formula; space group; theory; formation energy [eV per atom]
K3ErTm2Se6; C2/m; r2SCAN+rVV10; -2.05
Sr2CoScO5; P21; r2SCAN+U; -2.80
NiPd7Cu4; P-1; r²SCAN; -0.06
La10Ge4N3; I4/mmm; r²SCAN; -1.04
Bi6ZnO8(SO4)2; C2; r²SCAN; -1.48
CaAlSi2; Pnma; r²SCAN; -0.26
CaNiPd; Imma; r²SCAN; -0.43
Co3Zn22; C2/m; r²SCAN; -0.06
RhGe4P4; P1; r²SCAN; -0.22
V2Te3Se; C2/m; r2SCAN+rVV10; -0.57
La6RhIr3; P21/m; r²SCAN; -0.72
BaYIO6; P312; r²SCAN; -2.07
Na4MnO4; P-1; r2SCAN+U; -1.73
Y2Ni4ZnP3; P-4m2; r²SCAN; -0.98
Fe8Ga; I4/mmm; r²SCAN; -0.04
Na2NpSbTe4; P2/m; r2SCAN+rVV10; -0.93